DFT results

- otherwise hydrogen-terminated Si(110) surface, reaction SnCl3* + H* → SnCl2* + HCl(g) (elimination from an adsorbed fragment; the group's Cl leaves with the other site's H, and its Sn atom bonds to that site) at two bonded surface atoms (Ge-SnCl3 and Ge-H), 1.25 nm² cell: r2SCAN+rVV10 Δμ_z per cell (z outward, surface after the step minus surface before, any gaseous product removed) 0.16 e Å
- hydroxylated monoclinic HfO2 (001) with a bridging OH density of 7.6 nm⁻², reaction O-AlMe2* + H2O → O-AlMe(OH)* + CH4 (co-reactant's ligand exchange; following O-H* + AlMe3 → O-AlMe2* + CH4; the grafted Al is bonded to two O and one OH of the surface), 1.06 nm² cell: r2SCAN+rVV10 Δμ_z per cell (z outward, surface after the step minus surface before, any gaseous product removed) 0.00 e Å
- clean bixbyite-type Y2O3(111), etch step (*Cl)2(*O)2(*OH)3YCl → the surface without it + YCl3(g) (YCl3 leaving; once the site has reacted with 3 HCl), 1.94 nm² cell: r2SCAN+rVV10 Δμ per cell along the outward normal (final minus initial surface, any gaseous product removed) 1.10 e Å
- Si(111)-(2×2) with adatoms, clean, reaction Si3H8(g) → SiH(SiH3)2* + H* (dissociative adsorption; SiH(SiH3)2 goes to the Si adatom and H to the Si rest atom) at an adatom and the nearest rest atom (bare Si and bare Si), 1.54 nm² cell: r2SCAN+rVV10 Δμ_z per cell at the TS relative to the surface before reaction (z along the outward normal) 0.16 e Å, Hirshfeld partial charge of the reacting H at the TS -0.07 e, change in the cell's outward dipole with the products adsorbed, from the surface before the step 0.18 e Å
- a-Si3N4 with 4.3 NH2/nm² and 4.3 NH/nm², etch step (*N)3SiF + HF(g) → (*N)2SiF2 + *NH (HF breaking the Si-N back bond, with a neighbouring group of the surface as the proton's relay), at the Si that starts bonded to F at 1.60, N at 1.73, N at 1.76 and N at 1.78 Å, whose 1.78 Å bond breaks, 1.16 nm² cell: r2SCAN+rVV10 (remark: its edge-sharing tetrahedra may be unusually reactive; one patch of a glass that a learned potential made; one site of one small amorphous model; the surface is metastable, as it has a lower form) change in outward dipole moment per cell from the initial surface to the adsorbed products -0.06 e Å
- bare amorphous Al2O3, etch step COF2(g) → COF (on 1 Al and 1 O) + F (on 1 Al), with the surface's O-Al parted (COF2 breaking its C-F bond), 1.11 nm² cell: r2SCAN+rVV10 (remark: one patch of a glass that a learned potential made; the saddle covers only a later part of the step) transition-state shift in the cell's outward dipole moment, referenced to the surface before the step -0.12 e Å
- GaN(10-10), with one NH2 on each top Ga and one H on each top N, reaction NH2* + HCOOH → O2CH* + NH3 (surface group's replacement), 0.99 nm² cell: r2SCAN+rVV10 (remark: the saddle covers only a later part of the step) Δμ_z per cell at the TS relative to the surface before reaction (z along the outward normal) -0.07 e Å
- hydrogen-terminated germanium (111) with one Ge-H bond per top-layer atom, etch step Br2(g) → Br (on a further Ge) + Br (on a further Ge), with the surface's Ge-Ge and Ge-Ge parted, and Ge-H formed (the first reaction of Br2 near the Ge-Ge back bond of (*Ge)GeBr3), 1.25 nm² cell: r2SCAN+rVV10 transition-state shift in the cell's outward dipole moment, referenced to the surface before the step -0.55 e Å, Hirshfeld charge of the reacting Ge in the TS 0.01 e, change in outward dipole moment per cell from the initial surface to the adsorbed products -0.16 e Å
- α-quartz SiO2(0001) with 9.7 geminal silanols per nm², etch step (*O)2SiF(OH) + HF(g) + H2O(g) → (*O)2SiF2 + H2O(g) + H2O(g) (HF replacing OH, with H2O as the proton's relay), 1.44 nm² cell: r2SCAN+rVV10 Δμ per cell along the outward normal (final minus initial surface, any gaseous product removed) 0.00 e Å
- hydroxylated monoclinic ZrO2(-111), with 4.5 bridging OH per nm², reaction O-H* + ZnEt2 → O-ZnEt* + C2H6 (first ligand exchange), 1.33 nm² cell: r2SCAN+rVV10 Δμ_z per cell (z outward, surface after the step minus surface before, any gaseous product removed) 0.07 e Å
- otherwise clean GaP(110), reaction H* + H* → H2(g) (recombinative desorption) at two top atoms that face each other across a trough (Ga-H and P-H), 1.25 nm² cell: r2SCAN+rVV10 Δμ_z per cell at the TS relative to the surface before reaction (z along the outward normal) 0.02 e Å, Δμ_z per cell (z outward, surface after the step minus surface before, any gaseous product removed) -0.03 e Å
- bare (110) surface of GaAs, etch step *AsH2 + *AsH → *As + AsH3(g) (AsH3 forming from AsH2 and a neighbouring AsH; once the site has reacted with 3 HBr), 1.35 nm² cell: r2SCAN+rVV10 (remark: the product's form varies between like surfaces) Δμ per cell along the outward normal (final minus initial surface, any gaseous product removed) -0.11 e Å